Relaxed structures from a DFT study of these cases:
- a Si dangling bond (backed by two Si and one O) with added S near the interface of HfO2/SiO2 on Si(001)
- a Si dangling bond (backed by two Si and one O) near the interface of HfO2/SiO2 on Si(001)

They can include metastable forms and reference structures, such as a clean host or a free molecule. Learned potentials proposed many of the starting structures, and made any amorphous part.

A periodic cell (H3Hf33O130SSi122, charge +1), relaxed in r2SCAN:
289
Lattice="10.8885 0 0 0 10.8885 0 1.0762 -0.3654 37.9438" pbc="T T T"
O 2.862 2.742 0.132
O 8.326 8.122 0.183
Si 9.47 9.278 0.227
Si 4.043 3.866 0.253
Si 2.02 7.054 0.341
Si 1.6 1.743 0.391
Si 4.118 9.394 0.367
Si 7.526 1.804 0.53
Si 7.208 6.978 0.464
Si 9.198 3.585 0.562
Si 0.259 8.159 1.491
Si 2.84 0.057 1.565
Si 5.69 2.791 1.607
Si 8.5 0.03 1.678
Si 3.044 5.474 1.688
Si 5.643 8.208 1.704
Si 0.111 2.777 1.825
Si 8.321 5.389 1.752
Si 4.287 1.384 2.92
Si 9.804 6.803 2.934
Si 1.543 9.537 2.948
Si 1.575 4.172 3.032
Si 7.048 9.583 3.003
Si 6.939 4.109 3.112
Si 4.356 6.815 3.089
Si 9.795 1.303 3.158
Si 5.641 0.039 4.331
Si 2.946 2.743 4.319
Si 2.921 8.199 4.338
Si 8.43 8.171 4.305
Si 8.355 2.713 4.396
Si 0.221 5.508 4.388
Si 0.274 10.84 4.445
Si 5.66 5.472 4.486
Si 1.626 1.378 5.728
Si 6.985 1.371 5.736
Si 4.262 4.084 5.749
Si 9.743 4.104 5.713
Si 7.092 6.838 5.733
Si 1.568 6.863 5.733
Si 9.747 9.503 5.743
Si 4.297 9.554 5.704
Si 5.698 8.197 7.041
Si 2.969 0.03 7.106
Si 8.369 0 7.055
Si 0.226 2.737 7.051
Si 5.641 2.734 7.098
Si 8.404 5.449 7.111
Si 2.905 5.474 7.063
Si 0.215 8.18 7.127
Si 9.733 1.376 8.391
Si 1.564 4.106 8.424
Si 4.332 6.809 8.361
Si 7.028 9.55 8.439
Si 4.321 1.382 8.489
Si 7.013 4.079 8.453
Si 9.749 6.812 8.482
Si 1.593 9.555 8.459
Si 3.05 8.195 9.731
Si 5.705 0.02 9.827
Si 11.07 0.038 9.771
Si 8.364 2.682 9.794
Si 2.944 2.787 9.792
Si 5.618 5.44 9.772
Si 11.107 5.438 9.813
Si 8.354 8.175 9.81
Si 1.711 6.803 11.028
Si 1.555 1.424 11.081
Si 9.67 4.09 11.133
Si 6.897 6.849 11.125
Si 9.703 9.573 11.147
Si 4.314 4.095 11.218
Si 4.361 9.549 11.171
Si 7.049 1.329 11.254
Si 0.379 8.238 12.246
Si 2.948 0.076 12.385
Si 8.152 5.395 12.423
Si 11.046 2.719 12.461
Si 5.652 2.686 12.592
Si 3 5.542 12.56
Si 5.667 8.183 12.627
Si 8.355 -0.078 12.682
Si 9.943 6.612 13.218
Si 1.682 4.017 13.749
Si 1.643 9.577 13.714
Si 4.316 1.247 13.913
Si 9.775 1.322 13.905
Si 6.929 4.08 13.989
Si 4.25 6.925 14.059
Si 7.037 9.423 14.177
Si 10.757 5.061 14.652
Si 0.533 0.174 15.137
Si 2.702 2.443 15.103
Si 8.625 2.919 15.136
Si 3.22 8.755 15.246
Si 5.841 5.745 15.314
S 10.178 7.316 15.279
Si 5.105 10.34 15.252
O 9.729 4.125 15.492
O 1.595 1.341 15.571
O 7.144 6.664 15.708
Si 8.146 7.918 15.822
O 3.068 3.304 16.424
O 8.136 2.205 16.508
O 11.125 10.284 16.545
H 5.377 -0.074 16.639
O 5.132 5.431 16.739
O 2.379 8.656 16.685
O 8.51 8.174 17.388
Si 1.19 9.406 17.55
O 6.443 3.541 17.91
Si 7.849 2.738 18.023
Si 2.564 3.431 17.968
O 1.05 4.077 18.021
O 10.004 5.998 18.045
Si 5.31 4.67 18.156
O 11.067 8.362 18.262
O 9.216 3.535 18.425
Si 9.669 7.553 18.389
O 2.625 1.956 18.59
O 3.802 4.266 18.632
Si 10.484 4.556 18.657
O 1.916 10.318 18.663
O 7.498 1.514 18.986
O 5.96 5.59 19.314
Si 2.033 0.799 19.541
O 8.977 7.691 19.843
O 11.422 1.315 19.904
O 6.689 10.078 20.021
O 10.708 4.738 20.23
Si 7.538 0.563 20.293
O 9.129 0.267 20.503
Si 6.402 5.209 20.838
O 2.917 0.594 20.865
Si 10.392 1.056 21.102
O 7.85 4.55 21.083
O 5.285 4.182 21.446
Si 9.187 8.011 21.41
Hf 6.009 8.809 21.361
O 6.418 6.676 21.544
O 7.054 1.247 21.661
O 3.238 5.768 21.677
O 10.345 9.003 21.69
O 10.026 2.439 21.939
Hf 9.721 4.478 21.873
O 4.158 8.225 21.872
O 2.857 3.146 22.158
Si 3.883 4.377 22.201
O 9.349 6.595 22.231
O 1.551 7.73 22.159
O 7.839 8.591 22.195
O 11.09 0.317 22.362
Si 3.011 7.201 22.383
O 5.386 10.287 22.6
Hf 3.15 1.051 22.79
O 11.296 4.819 23.166
Hf 0.719 9.26 23.18
O 2.612 9.972 23.297
Hf 7.558 6.637 23.419
Hf 6.577 0.854 23.559
O 4.895 1.959 23.603
O 1.611 1.828 23.765
O 6.456 4.995 23.841
O 3.832 4.604 23.859
Hf 10.444 1.551 23.999
O 8.412 1.965 24.033
O 8.854 4.845 23.996
O 3.338 7.221 24.058
O 5.859 7.614 24.083
Hf 1.849 3.84 24.204
Hf 4.435 9.21 24.169
O 11.464 7.837 24.685
Hf 10.421 6.043 24.754
O 8.728 7.459 24.84
O 10.652 10.607 24.756
O 6.224 10.147 24.91
Hf 7.494 3.596 25.04
Hf 5.022 5.913 25.011
O 3.72 0.33 25.09
O 11.003 3.08 25.282
O 1.374 5.487 25.484
O 6.572 1.669 25.564
Hf 4.532 2.194 25.745
O 2.716 3.022 25.926
O 5.577 4.006 25.954
Hf 2.149 7.318 26.037
O 3.71 8.771 26.06
O 6.7 6.261 26.333
O 3.747 6.02 26.528
O 8.602 9.772 26.546
O 9.799 5.995 26.634
Hf 6.819 -0.249 26.778
Hf 8.293 7.587 26.826
Hf 10.518 10.421 26.815
O 1.455 0.777 26.869
O 7.991 3.752 26.926
O 1.275 9.12 26.892
Hf 3.015 10.474 26.937
O 9.92 1.454 27.04
Hf 0.937 2.715 27.184
O 4.686 0.892 27.377
O 6.493 8.809 27.57
Hf 6.505 4.911 27.911
O 9.966 7.945 28.049
O 1.942 6.903 28.093
O 7.264 1.128 28.207
O 10.385 3.907 28.221
O 2.235 3.791 28.341
Hf 8.874 2.489 28.395
O 4.898 3.669 28.476
Hf 3.376 5.469 28.516
O 8.019 6.167 28.566
Hf 9.953 5.846 28.77
O 5.221 6.386 28.86
O 2.764 9.717 28.89
O 10.614 10.335 28.89
Hf 0.829 8.509 28.996
Hf 5.593 1.877 29.216
O 0.919 1.863 29.359
O 7.294 3.464 29.415
Hf 5.759 8.325 29.402
O 5.406 10.478 29.67
O 3.724 1.502 29.912
O 11.069 6.928 30.13
Hf 2.351 2.963 30.216
O 9.273 1.878 30.29
O 2.902 5.108 30.399
O 7.378 8.196 30.375
Hf 3.606 10.361 30.537
Hf 10.894 0.487 30.602
O 9.529 4.664 30.746
O 4.398 8.465 30.901
O 0.908 9.358 30.9
O 5.845 2.495 31.245
Hf 7.92 3.24 31.405
O 1.937 0.854 31.615
O 1.045 3.683 31.663
Si 7.702 8.398 31.944
Si 10.567 4.501 31.963
O 3.491 3.372 32.084
O 7.06 4.926 32.071
Hf 11.154 7.858 32.141
O 9.162 7.836 32.214
O 9.871 0.088 32.288
O 2.385 7.206 32.266
O 7.45 9.947 32.311
Si 4.823 2.59 32.515
Hf 2.503 5.179 32.467
O 7.795 1.702 32.641
O 11.224 5.807 32.636
O 3.201 9.831 32.708
O 6.488 7.585 32.76
Si 8.395 0.24 32.923
O 4.253 1.107 32.893
Si 2.738 0.468 33.001
O 4.712 5.936 32.952
Hf 4.047 7.946 32.961
O 9.742 3.587 33.063
Si 6.362 5.932 33.089
O 5.439 3.309 33.843
O 11.198 8.718 33.928
O 1.915 0.772 34.321
O 2.418 5.191 34.43
O 8.245 0.055 34.547
O 7.177 5.828 34.501
Si 9.968 3.434 34.72
O 3.403 7.614 34.822
O 11.494 2.882 35.061
O 9.251 7.464 35.236
O 3.477 2.54 35.328
O 8.776 2.506 35.26
O 9.628 4.908 35.281
Si 1.944 1.961 35.431
Si 5.104 2.796 35.365
Si 2.427 6.45 35.437
Si 10.748 8.137 35.351
Si 7.797 1.236 35.548
O 6.185 1.568 35.531
Si 8.477 6.057 35.456
O 11.813 6.984 35.746
O 5.433 3.817 36.599
O 10.794 9.237 36.581
O 1.85 1.278 36.902
O 2.864 5.877 36.899
O 8.15 0.768 37.049
O 7.853 5.999 36.959
H 5.847 9.599 37.103
H 10.778 3.65 37.188
O 4.117 7.886 37.847

A periodic cell (H3Hf33O130SSi122, net moment 1 μB), relaxed in r2SCAN:
289
Lattice="10.8885 0 0 0 10.8885 0 1.0762 -0.3654 37.9438" pbc="T T T"
O 2.861 2.707 0.122
O 8.319 8.096 0.177
Si 9.463 9.252 0.242
Si 4.036 3.837 0.267
Si 1.595 1.715 0.396
Si 2.005 7.029 0.352
Si 4.106 9.367 0.395
Si 7.514 1.781 0.544
Si 7.201 6.954 0.475
Si 9.185 3.56 0.581
Si 0.243 8.127 1.516
Si 2.827 0.029 1.59
Si 5.678 2.761 1.629
Si 8.486 0.001 1.689
Si 3.029 5.443 1.696
Si 5.634 8.175 1.722
Si 0.103 2.744 1.831
Si 8.309 5.364 1.772
Si 4.275 1.356 2.949
Si 1.565 4.135 3.045
Si 9.787 6.773 2.969
Si 1.529 9.505 2.976
Si 7.038 9.553 3.021
Si 6.929 4.081 3.136
Si 4.343 6.78 3.106
Si 9.786 1.272 3.171
Si 2.931 2.713 4.35
Si 8.405 8.143 4.341
Si 5.634 0.006 4.356
Si 8.35 2.681 4.417
Si 0.215 5.465 4.41
Si 2.908 8.159 4.364
Si 5.644 5.442 4.512
Si 0.256 10.81 4.471
Si 9.737 4.068 5.744
Si 4.285 9.52 5.724
Si 1.61 1.345 5.761
Si 6.984 1.338 5.763
Si 4.252 4.052 5.78
Si 1.567 6.806 5.764
Si 7.059 6.814 5.777
Si 9.734 9.469 5.774
Si 2.96 -0.009 7.128
Si 8.36 -0.035 7.097
Si 0.215 2.703 7.099
Si 5.637 2.703 7.12
Si 2.904 5.426 7.123
Si 8.396 5.425 7.131
Si 0.205 8.125 7.138
Si 5.651 8.168 7.099
Si 9.727 1.336 8.445
Si 4.316 1.349 8.507
Si 1.561 4.057 8.49
Si 7.005 4.062 8.47
Si 4.29 6.784 8.456
Si 9.738 6.778 8.515
Si 1.586 9.491 8.458
Si 7.001 9.52 8.476
Si 11.085 -0.052 9.776
Si 8.35 2.676 9.818
Si 5.648 5.434 9.822
Si 2.954 8.148 9.835
Si 8.334 8.145 9.837
Si 5.682 -0.002 9.866
Si 2.952 2.715 9.851
Si 11.096 5.407 9.859
Si 1.595 1.263 11.108
Si 9.69 4.039 11.166
Si 4.326 4.091 11.228
Si 1.582 6.788 11.189
Si 6.964 6.798 11.213
Si 4.351 9.494 11.203
Si 9.687 9.533 11.164
Si 7.029 1.343 11.268
Si 11.078 2.592 12.383
Si 2.964 -0.06 12.515
Si 8.309 5.411 12.526
Si 11.032 8.148 12.467
Si 8.384 -0.037 12.643
Si 5.682 2.73 12.627
Si 2.988 5.494 12.576
Si 5.682 8.185 12.655
Si 1.567 3.963 13.629
Si 9.69 6.792 13.837
Si 1.521 9.46 13.798
Si 4.307 1.309 13.919
Si 9.801 1.333 13.925
Si 7.018 4.106 14.031
Si 4.255 6.908 14.058
Si 7.108 9.479 14.115
Si 10.984 5.193 14.879
Si 2.637 2.481 15.063
Si 0.523 0.155 15.194
Si 8.784 3.013 15.186
Si 5.521 10.735 15.248
Si 5.86 5.762 15.308
Si 2.491 7.961 15.315
Si 8.279 7.818 15.446
O 1.6 1.325 15.568
O 9.924 4.146 15.635
O 7.072 6.768 15.748
S 1.474 6.251 16.165
O 3.048 3.288 16.406
O 8.255 2.245 16.527
H 5.855 0.318 16.617
O 11.154 10.308 16.641
O 5.124 5.42 16.719
O 2.511 8.829 16.739
O 8.949 8.08 16.928
Si 1.257 9.437 17.614
O 6.487 3.567 17.874
Si 7.878 2.748 18.02
Si 2.593 3.391 17.956
O 10.041 5.931 18.031
O 1.059 3.956 18.095
Si 5.321 4.661 18.121
Si 9.795 7.523 18.212
O 11.198 8.322 18.309
O 9.227 3.504 18.543
O 2.704 1.919 18.594
O 3.829 4.23 18.621
Si 10.515 4.513 18.678
O 1.94 10.307 18.783
O 7.45 1.527 18.965
O 5.952 5.58 19.296
Si 2.077 0.819 19.577
O 8.976 7.762 19.628
O 0.585 1.368 19.936
O 6.678 10.101 19.986
O 10.751 4.763 20.247
Si 7.541 0.577 20.258
O 9.142 0.305 20.432
Si 6.383 5.21 20.815
O 2.951 0.631 20.915
Si 10.391 1.081 21.074
O 7.828 4.557 21.094
Si 9.188 8.019 21.221
Hf 5.997 8.831 21.311
O 5.278 4.179 21.445
O 6.375 6.688 21.509
O 10.359 8.981 21.581
O 7.085 1.236 21.653
O 3.252 5.786 21.668
Hf 9.718 4.497 21.842
O 10.02 2.451 21.932
O 4.146 8.261 21.893
O 9.317 6.61 22.079
O 1.546 7.725 22.149
O 7.851 8.598 22.058
O 2.842 3.175 22.193
Si 3.884 4.394 22.205
O 11.033 0.308 22.349
Si 3.009 7.213 22.373
O 5.395 10.304 22.579
Hf 3.146 1.066 22.828
Hf 0.684 9.258 23.123
O 11.291 4.851 23.157
Hf 7.579 6.664 23.333
O 2.576 9.979 23.3
Hf 6.576 0.877 23.542
O 4.907 1.994 23.598
O 1.576 1.842 23.751
O 6.467 5.036 23.821
O 3.836 4.635 23.86
Hf 10.425 1.564 23.975
O 8.399 2.006 24.018
O 8.857 4.89 23.954
O 3.34 7.234 24.048
O 5.878 7.641 24.044
Hf 4.435 9.216 24.122
Hf 1.841 3.857 24.183
Hf 10.425 6.057 24.742
O 11.457 7.85 24.659
O 10.625 10.618 24.737
O 8.724 7.474 24.793
O 6.214 10.172 24.894
Hf 7.499 3.633 25.015
Hf 5.039 5.951 24.988
O 3.711 0.37 25.056
O 10.989 3.106 25.267
O 1.375 5.506 25.479
O 6.577 1.692 25.559
Hf 4.543 2.226 25.738
O 2.714 3.033 25.904
O 5.586 4.038 25.931
Hf 2.153 7.342 26.008
O 3.713 8.799 26.027
O 6.696 6.29 26.328
O 3.757 6.049 26.509
O 8.594 9.785 26.526
O 9.78 6.011 26.615
Hf 6.81 -0.229 26.76
O 1.446 0.794 26.844
Hf 8.29 7.604 26.788
Hf 10.513 10.435 26.789
O 7.991 3.774 26.908
O 1.274 9.137 26.867
Hf 3.012 10.495 26.903
O 9.915 1.469 27.026
Hf 0.931 2.733 27.158
O 4.687 0.898 27.355
O 6.486 8.829 27.556
Hf 6.502 4.928 27.893
O 9.965 7.961 28.023
O 1.943 6.925 28.071
O 7.262 1.143 28.196
O 10.382 3.927 28.205
O 2.232 3.808 28.318
Hf 8.869 2.508 28.376
O 4.899 3.67 28.441
Hf 3.369 5.489 28.489
O 8.014 6.186 28.553
Hf 9.945 5.867 28.752
O 5.216 6.397 28.848
O 2.764 9.738 28.863
O 10.613 10.349 28.872
Hf 0.827 8.526 28.975
Hf 5.592 1.888 29.204
O 0.918 1.88 29.342
O 7.291 3.481 29.403
Hf 5.756 8.338 29.386
O 5.403 10.495 29.661
O 3.72 1.518 29.893
O 11.064 6.946 30.11
Hf 2.35 2.981 30.196
O 9.272 1.894 30.271
O 2.903 5.122 30.377
O 7.37 8.209 30.364
Hf 3.598 10.374 30.518
Hf 10.892 0.502 30.581
O 9.527 4.677 30.739
O 4.393 8.479 30.884
O 0.913 9.372 30.882
O 5.843 2.509 31.235
Hf 7.92 3.253 31.392
O 1.935 0.866 31.599
O 1.046 3.699 31.646
Si 7.7 8.41 31.932
Si 10.567 4.512 31.955
O 3.493 3.387 32.066
O 7.061 4.935 32.067
Hf 11.154 7.875 32.132
O 9.162 7.85 32.195
O 9.871 0.098 32.269
O 2.384 7.22 32.252
O 7.45 9.959 32.3
Si 4.821 2.603 32.507
Hf 2.505 5.192 32.451
O 7.799 1.713 32.623
O 11.225 5.822 32.62
O 3.198 9.842 32.694
O 6.491 7.596 32.752
Si 8.398 0.251 32.911
O 4.248 1.12 32.877
O 4.713 5.95 32.936
Si 2.734 0.48 32.986
Hf 4.044 7.959 32.952
O 9.751 3.595 33.056
Si 6.362 5.943 33.084
O 5.431 3.316 33.841
O 11.185 8.722 33.924
O 1.91 0.778 34.306
O 2.426 5.196 34.412
O 8.251 0.063 34.533
O 7.172 5.835 34.498
Si 9.97 3.437 34.718
O 3.402 7.616 34.81
O 11.495 2.882 35.06
O 8.775 2.508 35.247
O 9.244 7.463 35.23
O 3.474 2.536 35.319
O 9.625 4.911 35.272
Si 1.943 1.955 35.432
Si 5.101 2.792 35.365
Si 2.429 6.449 35.43
Si 10.742 8.134 35.35
Si 7.799 1.237 35.545
O 6.186 1.564 35.511
Si 8.472 6.056 35.46
O 11.81 6.976 35.721
O 5.431 3.798 36.608
O 10.794 9.217 36.592
O 1.852 1.26 36.894
O 2.856 5.873 36.891
O 8.148 0.769 37.042
O 7.85 5.984 36.96
H 5.833 9.573 37.129
H 10.749 3.62 37.198
O 4.102 7.864 37.862

A periodic cell (H3Hf33O130SSi122, charge -1), relaxed in r2SCAN:
289
Lattice="10.8885 0 0 0 10.8885 0 1.0762 -0.3654 37.9438" pbc="T T T"
O 2.859 2.723 0.115
O 8.322 8.105 0.168
Si 4.037 3.85 0.276
Si 9.463 9.263 0.25
Si 1.597 1.728 0.405
Si 2.004 7.042 0.364
Si 4.104 9.378 0.402
Si 7.202 6.967 0.482
Si 7.512 1.792 0.557
Si 9.183 3.57 0.59
Si 0.243 8.141 1.528
Si 2.828 0.043 1.597
Si 5.676 2.773 1.64
Si 8.485 0.012 1.701
Si 3.029 5.456 1.707
Si 5.634 8.188 1.728
Si 0.104 2.757 1.838
Si 8.308 5.378 1.779
Si 4.272 1.369 2.961
Si 9.784 6.786 2.981
Si 1.531 9.523 2.985
Si 7.035 9.564 3.033
Si 1.563 4.148 3.056
Si 6.929 4.097 3.145
Si 4.345 6.796 3.115
Si 9.786 1.287 3.18
Si 5.629 0.017 4.368
Si 2.929 2.728 4.363
Si 8.35 2.697 4.427
Si 0.212 5.478 4.421
Si 2.913 8.179 4.373
Si 8.403 8.156 4.355
Si 5.646 5.457 4.523
Si 0.257 10.827 4.481
Si 1.609 1.361 5.778
Si 6.98 1.352 5.767
Si 4.251 4.069 5.79
Si 9.735 4.082 5.763
Si 1.565 6.829 5.764
Si 7.059 6.827 5.794
Si 4.286 9.533 5.751
Si 9.734 9.486 5.783
Si 8.357 -0.016 7.101
Si 0.215 2.717 7.121
Si 5.636 2.715 7.127
Si 2.904 5.457 7.12
Si 0.204 8.139 7.146
Si 5.66 8.181 7.128
Si 2.953 0.004 7.151
Si 8.394 5.44 7.153
Si 9.716 1.346 8.46
Si 4.316 1.366 8.519
Si 1.563 4.1 8.488
Si 6.999 4.069 8.483
Si 4.286 6.797 8.474
Si 9.744 6.796 8.532
Si 1.572 9.502 8.48
Si 7.025 9.537 8.5
Si 11.054 -0.051 9.799
Si 8.349 2.693 9.838
Si 2.958 2.768 9.837
Si 5.639 5.433 9.836
Si 5.688 0.009 9.873
Si 11.1 5.43 9.881
Si 2.948 8.162 9.853
Si 8.366 8.168 9.876
Si 1.563 1.334 11.043
Si 9.686 4.064 11.185
Si 1.586 6.803 11.223
Si 6.968 6.804 11.198
Si 4.351 9.512 11.206
Si 7.031 1.349 11.282
Si 4.319 4.106 11.27
Si 9.715 9.527 11.265
Si 2.951 0.054 12.409
Si 11.071 2.61 12.393
Si 8.323 5.457 12.537
Si 2.963 5.496 12.619
Si 5.669 8.147 12.643
Si 11.103 8.153 12.584
Si 8.338 -0.042 12.698
Si 5.686 2.727 12.653
Si 1.519 3.992 13.667
Si 1.659 9.573 13.775
Si 4.282 1.302 13.91
Si 9.792 1.334 13.931
Si 9.713 6.78 13.898
Si 7.031 4.127 14.021
Si 4.214 6.913 14.089
Si 7.013 9.466 14.14
Si 11.011 5.219 15.016
Si 2.626 2.503 15.052
Si 0.554 0.174 15.174
Si 8.784 3.024 15.193
Si 5.107 10.397 15.217
Si 5.854 5.772 15.3
Si 3.279 8.785 15.265
Si 8.262 7.831 15.447
O 1.579 1.371 15.606
O 9.907 4.127 15.696
O 7.061 6.772 15.767
S 1.509 6.293 16.066
O 3.091 3.277 16.404
O 8.198 2.244 16.513
H 5.409 -0.024 16.603
O 11.186 10.27 16.594
O 5.146 5.392 16.718
O 2.621 8.903 16.795
O 8.934 8.092 16.938
Si 1.287 9.417 17.58
Si 2.595 3.393 17.935
Si 7.869 2.734 18.013
O 6.468 3.541 17.95
O 10.015 5.921 18.041
O 1.052 3.911 18.107
Si 5.308 4.653 18.125
Si 9.818 7.521 18.183
O 11.227 8.304 18.284
O 9.219 3.485 18.544
O 2.716 1.917 18.584
O 3.817 4.235 18.633
Si 10.513 4.498 18.643
O 1.873 10.31 18.803
O 7.48 1.491 18.953
O 5.935 5.589 19.302
Si 2.064 0.828 19.555
O 9.014 7.771 19.626
O 0.587 1.409 19.945
O 6.693 10.089 19.993
O 10.743 4.746 20.228
Si 7.556 0.567 20.254
O 9.153 0.294 20.464
Si 6.375 5.204 20.808
O 2.94 0.639 20.904
Si 10.404 1.088 21.076
O 7.823 4.563 21.109
Si 9.198 8.013 21.214
Hf 6.002 8.815 21.299
O 5.276 4.171 21.451
O 6.361 6.676 21.52
O 7.085 1.236 21.645
O 10.345 8.988 21.623
O 3.252 5.787 21.676
Hf 9.725 4.5 21.816
O 10.019 2.45 21.949
O 4.148 8.263 21.915
O 9.329 6.606 22.084
O 7.848 8.576 22.052
O 2.831 3.18 22.196
Si 3.882 4.393 22.203
O 1.546 7.727 22.161
O 11.065 0.319 22.348
Si 3.008 7.213 22.38
O 5.413 10.29 22.575
Hf 3.133 1.068 22.805
Hf 0.689 9.267 23.131
O 11.289 4.85 23.158
Hf 7.58 6.65 23.322
O 2.587 9.984 23.304
Hf 6.575 0.875 23.527
O 4.9 1.982 23.586
O 1.582 1.846 23.765
O 6.464 5.026 23.831
O 3.838 4.628 23.864
Hf 10.428 1.571 23.968
O 8.399 2.001 24.025
O 8.854 4.89 23.966
O 3.339 7.229 24.058
O 5.88 7.631 24.054
Hf 4.443 9.211 24.116
Hf 1.84 3.861 24.181
Hf 10.424 6.061 24.734
O 11.457 7.857 24.669
O 10.626 10.625 24.739
O 8.718 7.473 24.79
O 6.217 10.171 24.892
Hf 7.502 3.631 25.017
Hf 5.039 5.948 24.991
O 3.714 0.369 25.07
O 10.988 3.107 25.271
O 1.372 5.509 25.48
O 6.571 1.692 25.554
Hf 4.538 2.225 25.723
O 2.713 3.039 25.912
O 5.587 4.036 25.946
Hf 2.154 7.344 26.009
O 3.714 8.799 26.029
O 6.694 6.296 26.338
O 3.756 6.047 26.515
O 8.598 9.789 26.526
O 9.78 6.018 26.613
Hf 6.816 -0.22 26.751
Hf 8.292 7.606 26.781
Hf 10.518 10.44 26.787
O 1.449 0.797 26.852
O 7.992 3.777 26.914
O 1.277 9.143 26.873
Hf 3.019 10.498 26.902
O 9.918 1.472 27.035
Hf 0.934 2.737 27.156
O 4.685 0.916 27.361
O 6.484 8.843 27.558
Hf 6.503 4.933 27.896
O 9.968 7.966 28.023
O 1.942 6.929 28.075
O 7.261 1.15 28.196
O 10.384 3.932 28.207
O 2.23 3.816 28.324
Hf 8.871 2.514 28.378
O 4.896 3.69 28.465
Hf 3.372 5.494 28.494
O 8.017 6.189 28.557
Hf 9.948 5.874 28.748
O 5.217 6.41 28.854
O 2.768 9.741 28.868
O 10.614 10.354 28.875
Hf 0.829 8.531 28.976
Hf 5.59 1.896 29.204
O 0.919 1.886 29.351
O 7.292 3.484 29.407
Hf 5.756 8.35 29.386
O 5.403 10.507 29.669
O 3.72 1.525 29.899
O 11.063 6.953 30.113
Hf 2.352 2.99 30.199
O 9.273 1.897 30.274
O 2.9 5.132 30.383
O 7.371 8.221 30.365
Hf 3.597 10.381 30.523
Hf 10.893 0.508 30.583
O 9.529 4.68 30.742
O 4.397 8.489 30.89
O 0.916 9.377 30.886
O 5.844 2.515 31.239
Hf 7.922 3.258 31.394
O 1.937 0.87 31.605
O 1.048 3.703 31.653
Si 7.703 8.417 31.934
Si 10.569 4.517 31.959
O 3.495 3.394 32.07
O 7.063 4.942 32.069
Hf 11.157 7.882 32.135
O 9.164 7.856 32.194
O 9.873 0.104 32.273
O 2.386 7.226 32.256
O 7.454 9.965 32.306
Si 4.823 2.61 32.512
Hf 2.506 5.198 32.458
O 7.801 1.718 32.625
O 11.227 5.828 32.622
O 3.2 9.849 32.701
O 6.494 7.603 32.753
Si 8.401 0.258 32.918
O 4.25 1.126 32.88
O 4.717 5.957 32.94
Si 2.736 0.486 32.993
Hf 4.046 7.965 32.957
O 9.752 3.603 33.062
Si 6.366 5.95 33.088
O 5.434 3.323 33.845
O 11.184 8.731 33.925
O 1.911 0.786 34.311
O 2.431 5.207 34.417
O 8.253 0.073 34.539
O 7.177 5.843 34.499
Si 9.972 3.446 34.725
O 3.405 7.625 34.812
O 11.499 2.891 35.059
O 8.776 2.517 35.248
O 9.246 7.472 35.229
O 3.476 2.546 35.317
O 9.628 4.921 35.274
Si 1.945 1.963 35.439
Si 5.104 2.802 35.373
Si 2.432 6.459 35.439
Si 10.743 8.145 35.356
O 6.188 1.572 35.513
Si 8.474 6.066 35.467
Si 7.801 1.247 35.555
O 11.81 6.985 35.716
O 5.433 3.809 36.612
O 10.797 9.227 36.595
O 1.855 1.27 36.898
O 2.856 5.886 36.898
O 8.15 0.781 37.05
O 7.85 5.996 36.963
H 5.828 9.582 37.132
H 10.737 3.624 37.2
O 4.099 7.877 37.864
